Relaxed structures from a DFT study of H on N's site at the threading mixed (a+c) dislocation in AlN (P63mc)

They can include metastable forms and reference structures, such as a clean host or a free molecule. Learned potentials proposed many of the starting structures, and made any amorphous part.

The defect in the dipole's cell (Al336HN335, charge -1, net moment 1 μB), relaxed in r2SCAN:
672
Lattice="18.421 -18.8895 1.8583 18.7425 18.8895 -2.6399 0 0 9.9566" pbc="T T T"
N 21.305 8.987 -1.516
N 22.894 11.655 -1.527
Al 27.483 7.224 -1.393
N 19.828 11.708 -1.399
N 16.697 11.779 -1.448
Al 25.932 9.847 -1.255
Al 13.476 9.978 -1.195
N 18.529 14.438 -1.192
N 21.587 14.378 -1.249
Al 24.431 7.201 -1.072
N 15.406 14.574 -1.102
Al 26.072 4.562 -1.04
Al 15.099 7.227 -1.016
Al 22.869 9.871 -0.987
Al 24.46 12.518 -1.001
Al 18.247 7.232 -0.888
Al 21.36 7.206 -0.907
Al 19.776 9.906 -0.879
Al 16.638 9.953 -0.945
Al 15.139 12.72 -0.905
N 20.426 17.11 -0.929
N 17.36 17.204 -0.881
Al 27.907 1.985 -0.782
Al 16.827 4.53 -0.808
Al 19.951 4.527 -0.776
Al 23.034 4.516 -0.845
Al 18.296 12.625 -0.758
Al 21.406 12.574 -0.798
Al 31.409 1.194 -0.65
Al 24.844 1.837 -0.69
Al 34.51 1.022 -0.588
Al 18.673 1.827 -0.59
Al 21.761 1.82 -0.617
Al 29.602 -0.584 -0.521
Al 20.112 15.295 -0.529
Al 17.059 15.379 -0.499
Al 26.646 -0.83 -0.437
N 31.871 4.674 -0.266
Al 18.95 18.033 -0.21
Al 28.533 -3.522 -0.076
Al 9.444 0.455 -0.067
Al 33.409 3.702 -0.055
N 7.091 4.405 -0.018
Al 6.56 0.779 0.068
Al 3.506 0.871 0.089
Al 13.173 -3.682 0.241
N 8.82 7.077 0.274
Al 30.275 -6.136 0.355
Al 5.429 3.534 0.395
N 29.001 4.612 0.358
N 10.373 9.869 0.389
N 10.372 4.264 0.467
N 27.44 7.234 0.487
N 8.722 -4.675 0.647
Al 8.62 3.431 0.598
N 11.958 7.112 0.623
N 25.896 9.872 0.629
Al 11.76 -6.378 0.72
Al 7.183 6.196 0.687
N 13.507 9.958 0.724
N 7.171 -7.284 0.807
Al 30.574 3.816 0.775
N 26.057 4.545 0.841
N 24.413 7.203 0.815
Al 29.02 6.376 0.907
N 15.118 7.206 0.898
N 22.849 9.885 0.906
N 24.414 12.556 0.887
Al 10.249 -9.029 0.992
Al 10.274 -3.88 1.013
N 13.674 4.416 0.951
N 23.043 4.504 1.048
Al 10.358 6.122 1.018
N 18.262 7.22 1.017
N 21.361 7.202 0.99
N 16.657 9.94 0.966
N 19.775 9.91 1.022
N 15.161 12.699 1.008
N 32.738 -1.468 1.138
N 27.937 1.929 1.107
N 16.848 4.506 1.101
N 19.969 4.512 1.126
Al 11.927 8.976 1.147
Al 27.468 8.992 1.055
N 21.378 12.598 1.1
Al 8.741 -6.422 1.218
N 5.835 -4.581 1.187
N 31.397 1.433 1.244
N 24.866 1.814 1.211
N 18.289 12.635 1.151
N 34.522 1.108 1.316
N 12.5 1.614 1.324
N 15.601 1.769 1.306
N 18.694 1.807 1.313
N 21.782 1.803 1.284
Al 25.981 6.332 1.318
Al 13.505 11.811 1.295
N 29.581 -0.569 1.361
Al 27.629 3.721 1.394
Al 13.55 6.268 1.399
Al 15.061 9.044 1.443
Al 24.404 8.977 1.384
N 20.081 15.334 1.371
N 17.071 15.412 1.39
N 7.805 -1.973 1.511
N 20.507 -0.904 1.513
N 23.586 -0.903 1.485
N 26.656 -0.856 1.46
Al 12.157 3.445 1.53
Al 22.923 6.303 1.548
Al 32.467 -3.253 1.593
N 4.748 -1.836 1.63
N 11.319 -1.332 1.635
N 14.345 -0.991 1.633
N 17.427 -0.913 1.559
Al 24.615 3.623 1.637
Al 16.704 6.329 1.589
Al 19.829 6.319 1.634
Al 18.208 9.027 1.589
Al 21.324 8.992 1.565
Al 22.909 11.648 1.561
Al 16.68 11.736 1.626
N 22.322 -14.391 1.72
N 19.21 -14.331 1.749
Al 7.392 -3.753 1.745
N 19.219 -3.61 1.739
N 22.302 -3.618 1.699
N 25.406 -3.601 1.731
Al 34.355 -0.709 1.722
Al 15.316 3.592 1.707
Al 21.543 3.613 1.745
Al 19.825 11.692 1.677
N 18.921 18.079 1.687
N 28.549 -3.518 1.846
Al 31.34 -0.481 1.83
N 9.417 0.485 1.795
Al 18.443 3.622 1.767
N 33.381 3.805 1.818
Al 21.578 14.356 1.839
Al 15.5 14.467 1.817
N 16.148 -14.266 1.917
N 20.922 -11.688 1.874
N 24.065 -11.748 1.917
N 22.527 -9.027 1.913
N 20.912 -6.318 1.855
N 24.025 -6.331 1.867
N 16.16 -3.63 1.861
Al 23.365 0.913 1.917
Al 26.47 0.975 1.855
Al 29.556 1.335 1.918
Al 18.527 14.405 1.902
Al 18.854 -17.963 1.992
N 17.826 -11.643 1.987
N 25.665 -9.051 2.011
N 19.413 -8.992 1.956
N 17.825 -6.306 1.957
N 27.158 -6.294 1.992
Al 4.413 -3.645 2.008
N 6.57 0.818 1.957
Al 14.125 0.84 2.005
N 3.527 0.901 1.987
Al 17.191 0.905 1.981
Al 20.274 0.91 1.96
N 16.33 -8.978 2.14
N 13.146 -3.758 2.106
Al 25.175 -1.774 2.145
Al 28.281 -1.668 2.125
Al 33.034 2.025 2.084
Al 20.732 -15.294 2.235
N 14.767 -6.341 2.19
Al 19.004 -1.798 2.194
Al 22.083 -1.801 2.155
Al 11.176 0.524 2.178
Al 20.407 17.082 2.153
Al 17.362 17.155 2.21
Al 17.666 -15.244 2.328
N 14.76 -11.607 2.27
N 30.32 -6.206 2.295
Al 15.938 -1.82 2.278
Al 9.49 -1.484 2.341
Al 6.358 -1.018 2.296
N 5.452 3.57 2.302
Al 22.463 -12.622 2.424
Al 17.723 -4.504 2.446
Al 20.784 -4.508 2.354
Al 23.883 -4.508 2.351
Al 27.015 -4.452 2.432
Al 12.896 -1.968 2.399
Al 3.268 -0.92 2.369
Al 19.366 -12.578 2.465
Al 20.966 -9.906 2.505
Al 24.082 -9.943 2.529
N 13.258 -8.976 2.463
Al 19.385 -7.201 2.516
Al 22.477 -7.22 2.465
Al 25.605 -7.218 2.534
N 8.638 3.438 2.491
Al 17.887 -9.879 2.626
N 11.71 -6.346 2.599
N 30.422 3.726 2.551
N 7.207 6.213 2.595
Al 16.309 -12.535 2.666
N 11.72 -11.606 2.689
Al 27.22 -9.971 2.704
Al 16.332 -7.203 2.696
Al 28.743 -7.168 2.739
Al 14.71 -4.551 2.656
Al 30.161 -4.36 2.685
Al 8.198 1.596 2.655
Al 5.12 1.742 2.673
Al 2.044 1.81 2.692
N 10.148 -3.663 2.782
N 28.95 6.358 2.788
Al 14.83 -9.857 2.895
N 10.199 -9.003 2.873
Al 31.958 4.624 2.85
N 10.411 6.119 2.941
N 27.417 8.974 2.939
Al 13.288 -7.213 3.021
Al 7.094 4.37 3.045
Al 13.289 -12.493 3.066
N 8.687 -6.368 3.096
Al 11.703 -4.559 3.113
N 11.96 8.957 3.065
N 25.925 6.301 3.206
N 13.529 11.798 3.207
Al 11.781 -9.864 3.284
N 27.523 3.653 3.262
N 13.58 6.248 3.309
Al 8.791 7.072 3.336
N 24.366 8.962 3.273
N 12.139 3.452 3.422
N 22.882 6.279 3.443
N 15.083 9.033 3.356
Al 10.259 -7.257 3.464
N 32.55 -3.202 3.474
N 24.548 3.584 3.53
Al 10.41 4.295 3.55
Al 29.085 4.611 3.467
N 16.702 6.312 3.496
N 19.806 6.302 3.535
N 18.209 9.024 3.494
N 21.305 8.987 3.462
Al 10.346 9.88 3.451
N 22.892 11.656 3.451
N 16.698 11.755 3.54
N 7.294 -3.667 3.611
N 34.372 -0.642 3.602
N 15.296 3.568 3.614
N 21.496 3.581 3.645
Al 27.481 7.227 3.585
N 19.827 11.707 3.577
N 31.352 -0.491 3.689
N 18.41 3.595 3.671
Al 11.94 7.131 3.684
Al 25.931 9.849 3.723
N 21.573 14.379 3.734
N 15.353 14.476 3.694
Al 8.842 -4.632 3.765
N 23.316 0.876 3.818
N 26.421 0.933 3.759
N 29.525 1.289 3.809
Al 13.479 9.968 3.788
N 18.487 14.434 3.801
N 18.873 -17.925 3.895
Al 7.218 -7.268 3.904
N 4.353 -3.598 3.899
N 14.098 0.803 3.9
N 17.155 0.87 3.881
N 20.23 0.876 3.861
Al 26.069 4.564 3.94
Al 24.43 7.202 3.907
N 25.144 -1.81 4.048
N 28.257 -1.712 4.026
N 33.032 2.07 3.969
Al 13.649 4.463 4.011
Al 15.1 7.224 3.964
Al 16.639 9.941 4.048
Al 22.868 9.872 3.992
Al 24.458 12.518 3.978
N 20.749 -15.263 4.137
N 18.962 -1.832 4.093
N 22.045 -1.834 4.056
Al 32.804 -1.458 4.122
N 11.158 0.553 4.052
Al 23.033 4.516 4.133
Al 18.248 7.229 4.093
Al 21.359 7.206 4.072
Al 19.776 9.905 4.1
Al 15.13 12.691 4.104
N 20.412 17.106 4.052
N 17.328 17.164 4.104
N 17.672 -15.199 4.221
N 15.897 -1.86 4.174
N 9.434 -1.379 4.242
N 6.304 -0.962 4.199
Al 27.889 2.004 4.21
Al 16.827 4.528 4.171
Al 19.951 4.526 4.203
Al 18.292 12.616 4.225
Al 21.402 12.574 4.184
N 22.472 -12.599 4.326
Al 5.849 -4.604 4.286
N 17.678 -4.533 4.339
N 20.752 -4.532 4.253
N 23.863 -4.532 4.255
N 27.021 -4.479 4.343
N 12.878 -2.023 4.277
N 3.223 -0.871 4.268
Al 24.842 1.838 4.289
N 19.364 -12.554 4.36
N 20.956 -9.898 4.404
N 24.086 -9.94 4.436
N 19.357 -7.21 4.411
N 22.462 -7.229 4.368
N 25.604 -7.233 4.447
Al 34.537 1.049 4.417
Al 31.401 1.26 4.37
Al 12.501 1.684 4.394
Al 15.585 1.802 4.38
Al 18.673 1.827 4.389
Al 21.761 1.819 4.361
N 17.864 -9.869 4.517
N 14.647 -4.587 4.54
Al 26.655 -0.826 4.541
Al 29.606 -0.536 4.45
N 8.149 1.66 4.546
Al 16.935 15.338 4.478
Al 20.081 15.293 4.454
Al 17.391 -17.005 4.624
N 16.293 -12.503 4.551
N 27.24 -9.983 4.618
N 16.287 -7.214 4.584
N 30.241 -4.358 4.612
Al 7.752 -2.047 4.612
Al 17.413 -0.888 4.637
Al 20.491 -0.887 4.59
Al 23.574 -0.885 4.563
N 5.083 1.79 4.571
N 2.008 1.855 4.59
N 28.759 -7.191 4.654
Al 4.719 -1.868 4.71
Al 11.29 -1.212 4.732
Al 14.333 -0.947 4.709
N 31.874 4.69 4.716
Al 19.247 -14.362 4.833
Al 22.343 -14.418 4.795
N 14.791 -9.856 4.78
Al 19.21 -3.593 4.819
Al 22.29 -3.602 4.775
Al 25.4 -3.581 4.797
Al 18.919 18.018 4.765
N 13.246 -12.488 4.944
N 13.23 -7.238 4.905
Al 20.908 -6.306 4.933
Al 24.013 -6.317 4.94
Al 16.16 -3.604 4.947
Al 28.562 -3.497 4.91
Al 9.446 0.455 4.91
Al 33.412 3.719 4.928
Al 16.209 -14.299 5.011
Al 24.061 -11.757 4.986
Al 20.937 -11.699 4.953
Al 19.426 -8.989 5.037
Al 22.524 -9.023 4.988
Al 17.833 -6.293 5.041
N 11.616 -4.637 4.981
Al 6.563 0.779 5.046
N 7.091 4.404 4.96
Al 17.863 -11.655 5.074
Al 25.648 -9.046 5.078
Al 27.141 -6.276 5.064
Al 3.511 0.871 5.069
N 11.732 -9.88 5.165
Al 16.359 -8.975 5.229
Al 13.172 -3.682 5.219
N 10.2 -7.285 5.344
Al 14.789 -6.321 5.285
Al 30.285 -6.196 5.335
N 28.974 4.632 5.328
N 8.818 7.073 5.251
Al 14.817 -11.623 5.363
Al 32.033 -3.536 5.369
Al 5.43 3.534 5.374
N 10.372 4.264 5.445
N 10.365 9.859 5.362
N 27.433 7.242 5.465
Al 13.301 -8.987 5.558
N 8.72 -4.674 5.626
Al 8.621 3.431 5.576
N 11.958 7.113 5.601
N 25.893 9.875 5.608
Al 11.76 -6.377 5.699
Al 30.551 3.881 5.745
Al 7.182 6.195 5.665
N 13.504 9.966 5.707
Al 11.778 -11.629 5.789
N 7.169 -7.283 5.785
N 26.058 4.542 5.823
N 24.411 7.203 5.794
N 13.674 4.417 5.929
Al 29.01 6.39 5.888
N 15.118 7.212 5.878
N 22.846 9.886 5.884
N 24.411 12.557 5.866
Al 10.248 -9.027 5.97
Al 10.272 -3.879 5.992
N 32.667 -1.634 5.989
N 23.042 4.505 6.027
Al 10.358 6.122 5.997
N 18.258 7.228 5.997
N 21.36 7.204 5.968
Al 27.465 8.998 6.035
N 19.771 9.915 6
N 16.644 9.968 5.955
N 15.104 12.782 6.015
N 27.943 1.923 6.097
N 16.848 4.508 6.08
N 19.968 4.514 6.104
Al 11.925 8.978 6.126
N 18.281 12.64 6.126
N 21.372 12.599 6.08
Al 8.74 -6.422 6.196
N 5.83 -4.58 6.166
N 24.867 1.813 6.189
N 29.581 -0.608 6.33
N 34.512 1.045 6.307
N 31.423 1.347 6.263
N 12.5 1.615 6.302
N 15.602 1.77 6.284
N 18.694 1.809 6.291
N 21.782 1.804 6.263
Al 25.979 6.331 6.297
Al 13.482 11.834 6.287
N 20.056 15.334 6.349
N 26.653 -0.859 6.437
Al 27.63 3.718 6.384
Al 13.551 6.27 6.377
Al 24.402 8.978 6.362
Al 15.057 9.054 6.424
N 16.991 15.406 6.383
N 17.367 -16.953 6.521
N 7.803 -1.973 6.49
N 17.427 -0.912 6.537
N 20.507 -0.904 6.491
N 23.585 -0.903 6.462
Al 12.157 3.446 6.508
Al 22.921 6.303 6.526
Al 21.32 8.995 6.543
Al 22.905 11.65 6.54
N 4.742 -1.837 6.609
N 11.318 -1.332 6.614
N 14.345 -0.991 6.611
Al 24.613 3.622 6.615
Al 16.702 6.333 6.568
Al 19.826 6.324 6.612
Al 18.199 9.043 6.567
Al 16.643 11.803 6.6
N 22.324 -14.39 6.698
N 19.214 -14.327 6.728
Al 7.388 -3.753 6.725
N 19.218 -3.61 6.717
N 22.301 -3.618 6.676
N 25.401 -3.604 6.701
Al 34.264 -0.811 6.691
Al 15.316 3.593 6.686
Al 18.443 3.624 6.745
Al 21.542 3.614 6.723
Al 19.814 11.699 6.657
N 18.902 18.077 6.66
N 20.912 -6.318 6.833
N 24.023 -6.332 6.846
N 16.16 -3.63 6.839
N 28.519 -3.529 6.802
Al 31.345 -0.621 6.814
N 9.417 0.485 6.773
Al 26.47 0.971 6.836
N 33.386 3.782 6.796
Al 21.562 14.359 6.814
N 16.153 -14.259 6.897
N 20.923 -11.687 6.852
N 24.065 -11.749 6.895
N 19.414 -8.991 6.934
N 22.526 -9.027 6.892
N 17.825 -6.305 6.935
N 6.569 0.817 6.936
Al 20.273 0.91 6.938
Al 23.365 0.913 6.895
Al 29.58 1.29 6.885
Al 18.477 14.413 6.86
Al 15.241 14.772 6.904
Al 18.863 -17.96 6.973
N 17.828 -11.641 6.965
N 25.663 -9.054 6.988
N 27.154 -6.3 6.975
H 31.383 -3.713 6.963
Al 4.403 -3.645 6.988
Al 14.124 0.841 6.983
N 3.524 0.899 6.966
Al 17.191 0.905 6.959
N 16.331 -8.976 7.118
N 13.146 -3.757 7.085
Al 22.082 -1.801 7.133
Al 25.17 -1.776 7.122
Al 28.267 -1.68 7.109
Al 33.035 1.993 7.054
Al 20.391 17.082 7.125
Al 20.734 -15.292 7.214
N 14.763 -11.602 7.247
N 14.767 -6.34 7.169
N 30.299 -6.265 7.23
Al 19.003 -1.798 7.172
Al 11.176 0.525 7.156
Al 17.325 17.164 7.165
Al 17.671 -15.236 7.311
Al 20.783 -4.508 7.332
Al 23.878 -4.509 7.328
Al 15.938 -1.819 7.256
Al 9.488 -1.483 7.319
Al 6.353 -1.018 7.275
Al 3.257 -0.922 7.348
N 5.451 3.569 7.281
Al 19.367 -12.576 7.444
Al 22.463 -12.622 7.403
N 13.258 -8.974 7.442
Al 22.476 -7.22 7.444
Al 17.723 -4.503 7.424
Al 26.993 -4.456 7.419
Al 12.896 -1.967 7.377
Al 20.966 -9.906 7.484
Al 24.08 -9.944 7.508
Al 19.385 -7.2 7.494
Al 25.6 -7.223 7.517
N 8.637 3.437 7.469
N 30.422 3.721 7.51
Al 16.311 -12.53 7.644
Al 17.888 -9.878 7.605
N 11.709 -6.345 7.577
Al 14.71 -4.551 7.635
Al 8.197 1.595 7.634
N 7.206 6.211 7.573
N 11.718 -11.601 7.669
Al 27.217 -9.977 7.683
Al 16.332 -7.201 7.675
Al 28.736 -7.188 7.735
Al 30.047 -4.443 7.658
Al 5.117 1.741 7.651
Al 2.037 1.804 7.67
N 10.147 -3.663 7.762
Al 31.964 4.606 7.826
N 28.952 6.353 7.769
Al 14.831 -9.853 7.874
N 10.198 -9.001 7.851
N 10.411 6.118 7.919
N 27.418 8.972 7.919
Al 13.292 -12.478 8.047
Al 13.288 -7.211 8
Al 7.093 4.368 8.024
N 11.961 8.955 8.044
N 8.685 -6.367 8.075
Al 11.703 -4.558 8.092
N 27.533 3.648 8.25
N 25.926 6.3 8.184
N 13.52 11.817 8.207
Al 11.78 -9.86 8.262
N 13.58 6.248 8.287
Al 8.79 7.069 8.314
N 15.081 9.04 8.335
N 24.366 8.961 8.252
Al 10.258 -7.255 8.443
N 12.139 3.452 8.401
N 22.882 6.279 8.422
Al 10.345 9.875 8.432
N 24.55 3.582 8.508
Al 10.411 4.294 8.528
Al 29.098 4.603 8.453
N 16.701 6.314 8.474
N 19.806 6.303 8.513
N 18.207 9.03 8.471
N 7.291 -3.667 8.59
N 34.292 -0.685 8.583
N 15.296 3.568 8.592
N 18.41 3.596 8.65
N 21.496 3.582 8.623
Al 8.84 -4.631 8.743
N 31.35 -0.623 8.692
N 26.422 0.93 8.738
Al 11.941 7.131 8.662
N 20.229 0.877 8.839
N 23.315 0.877 8.797
N 29.538 1.239 8.771
N 18.867 -17.937 8.872
Al 7.216 -7.266 8.883
N 4.344 -3.598 8.878
N 14.098 0.804 8.878
N 17.155 0.87 8.859
N 33.019 2.051 8.934
N 22.04 -1.833 9.034
N 25.132 -1.81 9.025
N 28.232 -1.726 9.009
N 11.157 0.553 9.031
Al 13.65 4.463 8.99
N 20.747 -15.267 9.115
N 18.96 -1.832 9.071
N 17.669 -15.215 9.202
N 20.746 -4.532 9.231
N 23.847 -4.533 9.233
N 15.896 -1.86 9.152
Al 32.764 -1.686 9.173
N 9.432 -1.379 9.22
N 6.3 -0.962 9.177
N 3.214 -0.872 9.246
N 19.362 -12.559 9.339
N 22.471 -12.601 9.304
N 22.459 -7.231 9.346
Al 5.844 -4.602 9.263
N 17.677 -4.533 9.317
N 26.964 -4.481 9.327
N 12.877 -2.023 9.255
N 20.955 -9.9 9.382
N 24.085 -9.942 9.415
N 19.355 -7.211 9.389
N 25.598 -7.239 9.426
Al 12.501 1.684 9.372
Al 15.585 1.802 9.358
N 16.293 -12.51 9.529
N 17.863 -9.872 9.496
N 14.646 -4.588 9.518
N 30.029 -4.475 9.477
Al 23.568 -0.883 9.541
N 8.148 1.66 9.524
N 5.08 1.79 9.549
Al 17.378 -17.03 9.601
N 27.237 -9.991 9.598
N 16.286 -7.216 9.563
N 28.752 -7.218 9.648
Al 7.75 -2.046 9.589
Al 17.412 -0.888 9.615
Al 20.488 -0.886 9.569
N 2.001 1.852 9.568
Al 4.713 -1.867 9.686
Al 11.289 -1.211 9.709
Al 14.333 -0.947 9.687
Al 19.244 -14.369 9.811
Al 22.341 -14.421 9.773
N 14.791 -9.861 9.759
Al 19.207 -3.593 9.797
Al 22.282 -3.602 9.754
Al 25.377 -3.58 9.782
N 13.248 -12.498 9.923
Al 20.936 -11.702 9.932
N 13.23 -7.24 9.883
Al 20.907 -6.307 9.911
Al 24.011 -6.318 9.918
Al 16.159 -3.604 9.925
Al 16.208 -14.31 9.988
Al 24.06 -11.759 9.965
Al 19.425 -8.991 10.016
Al 22.523 -9.025 9.967
Al 17.832 -6.294 10.019
Al 27.141 -6.277 10.035
N 11.617 -4.638 9.959
Al 17.861 -11.659 10.052
N 11.733 -9.884 10.143
Al 25.648 -9.048 10.057
Al 16.359 -8.977 10.207
Al 14.818 -11.629 10.343
N 10.2 -7.287 10.322
Al 14.788 -6.322 10.263
Al 13.302 -8.989 10.536
Al 11.781 -11.634 10.767
N 17.352 -16.966 11.496
